DFT results

According to harmonic transition-state theory on optB88-vdW//rev-vdW-DF2, MoO2F2* → MoOF2* + O* on Mo(110) precovered with 10.7 Si/nm² (simulation cell of 1.12 nm² in the surface plane) (remark: the same calculation in rev-vdW-DF2 missed its lab check on clean surfaces' barriers; the barrier may be too high, as the path starts above the reactants' lowest state; may be too fast, as any rise to the separated fragments isn't counted) has a log10 of the reactive sticking probability at 300 °C of 0.0.
According to harmonic transition-state theory on RPBE//rev-vdW-DF2, the reaction Ir(C2H4)2(Cp)* → Ir(C2H4)2* + (Cp)* on Ir(211) precovered with 1.6 (Cp) per nm² (1.82 nm² cell) (remark: the barrier may be too high, as the path starts above the reactants' lowest state; the saddle has no imaginary mode on a rigid slab; may be too fast, as any rise to the separated fragments isn't counted) has a log10 of the reactive sticking probability at 300 °C, assuming no blocking by the layer of -13.6.
At the harmonic transition-state theory on RPBE//rev-vdW-DF2 level, Rh(acac)3* → Rh(acac)2* + acac* on B-precovered Rh(111) (23.5 B/nm²) (1.57 nm² cell, acac: acetylacetonate) (remark: the layer has a lower arrangement that the search missed; the surface itself rearranges; the search may have missed a lower arrangement of the layer; DFT didn't follow the whole path; may be too fast, as any rise to the separated fragments isn't counted) shows a log10 of the reactive sticking probability at 300 °C of -23.6.
According to harmonic transition-state theory on rev-vdW-DF2, CH3CH2I(ads) → CH2CH2I(ads) + H(ads) on Ru(0001) at a CH2CHCHCH2 precoverage of 2.0 nm⁻² (simulation cell of 1.02 nm² in the surface plane) (remark: this method missed its lab check on clean surfaces' barriers; any barrier to entering the layer is left out; the saddle is mainly another motion than the bond's breaking; further bonds break past the saddle) has a log10 of the reactive sticking probability at 300 °C, assuming no blocking by the layer of 0.0.